formula & system & method & remark & (A$_{∥}$ − A$_{iso}$)/2 for ¹⁰⁷Ag [MHz] \\
\hline
rutile tin dioxide & silver incorporated on the tin sublattice, charge -1, spin 1, about D2h symmetry, nucleus: Ag with 6 O at 2.12 to 2.14 Å, part of the defect and with the most spin & PBEsol on HSE06 geometries & transition-metal guests' couplings missed their lab check; the orbital term is left out, and may be large & 2.17 \\
2H-aluminum nitride & silver incorporated on the aluminum sublattice, charge -1, spin 1/2, about C3v symmetry, nucleus: Ag with 4 N at 2.14 to 2.18 Å, part of the defect, 2.14 Å from the atom with the most spin & hybrid DFT (HSE06) & transition-metal guests' couplings missed their lab check; the orbital term is left out, and may be large & -28.4 \\